| Formula | System | Functional | Remark | Energy of the transition state less that on the clean surface, both relative to the gas [eV] |
|---|---|---|---|---|
| reaction Rh(cod)(Cp)* → Rh(Cp)* + cod* on Rh(211) precovered with 7.9 O per nm² | 1.78 nm² cell, cod: 1,5-cyclooctadiene | rev-vdW-DF2 | this method missed its lab check on clean surfaces' barriers; DFT didn't follow the whole path; the clean surface's value is doubtful; it binds differently on the clean surface | 2.69 |